Within DFT-PBE, MgCoO₂ [P3m1, trigonal] (remark: not the ground state) is found to have a cell volume per atom of 12.0 A^3/atom.

Within DFT-PBE, CuNbO₃ [R-3c, rhombohedral] (+2% biaxial (0001) strain at constant perpendicular cell length) is found to have an E_strained − E_unstrained of 12.05 meV atom⁻¹.

Within MACE-MPA-0 (machine-learned potential), CoCu [P63/mmc] is found to have a C44 of 55.76 GPa, a Poisson's ratio (Hill) of 0.317, a polycrystalline longitudinal elastic wave velocity vl of 5.452 km s⁻¹, a transverse sound velocity vt of the polycrystalline aggregate of 2.824 km s⁻¹ and a Debye temperature (elastic) of 417.7 K.

Within DFT-PBEsol, CuCd [Pm-3m, cubic] ((001) biaxial strain, ε = +1%) is found to have a wavenumber of the lowest-lying optical phonon at the Brillouin zone centre (negative if imaginary) of 163.5 cm^-1.

ZrC [P63mc] (-1% biaxial strain in the (0001) plane) was studied in DFT-PBEsol, where its computed bandgap energy equals 0.51 eV.

ScBAlN₃ [P3m1, trigonal] was studied in DFT-PBEsol, where its E_f equals -0.74 eV/atom.

Within DFT-r2SCAN, Ti₃Mo₃C₂N₄ [P3m1, trigonal] (constrained to the Hf₃Mo₃C₂N₄ lattice) is found to have an electronic density of states near the Fermi level (within about 0.4 eV) of 0.468 states/eV per atom.

Within BLYP, RhAl₅ [R-3c, rhombohedral] is found to have an electronic density of states near the Fermi level (within about 0.4 eV) of 0.437 states/eV per atom.

Ru₅CuAl₆ [Cmmm, orthorhombic] was studied in PW91, where its electronic density of states near the Fermi level (within about 0.4 eV) equals 0.490 states/eV per atom.

Within DFT-PBE, trigonal tellurium is found to have a wavenumber of the lowest-lying optical phonon at the Brillouin zone centre (negative if imaginary) of 82.21 cm^-1.

Within SevenNet-0 (machine-learned potential), CoVTe₄ [Cmmm, orthorhombic] is found to have a cell volume per atom of 25.3 A^3/atom.

Within DFT-r2SCAN, indium tantalate (InTaO₄) [Cmmm, orthorhombic] is found to have a directionally averaged hole effective mass (harmonic mean) of 1.920 m_e.

Ge₃Si [P6₃mc, hexagonal] was studied in GFN1-xTB (tight binding), where its cell volume per atom equals 23.7 A^3/atom.

Within DFT-r2SCAN, RuPt [R-3m] (-0.5% biaxial strain in the (0001) plane) is found to have an a-axis lattice constant of 2.722 angstrom, a c of 13.40 angstrom, a D_calc of 17.16 g/cc, an average nearest-neighbor distance ⟨dNN⟩ of 2.722 angstrom, a d_min(Pt–first shell) of 2.722 angstrom and a longest Pt–neighbour distance in the first coordination sphere of 2.730 angstrom.

Within DFT-PBEsol, YAlN₂ [P3m1, trigonal] ((0001) biaxial strain, ε = -2.4%) is found to have a directionally averaged hole effective mass (harmonic mean) of 1.272 m_e, an E_strained − E_unstrained of 9.696 meV atom⁻¹ and an average in-plane stress (tensile positive) of -4.663 GPa.

Sr₂TiRuO₆ [I4/m, tetragonal] (constrained to the Sr₂HfRuO₆ lattice) was studied in DFT-HSE06, where its net magnetization equals 0.20 μB per atom.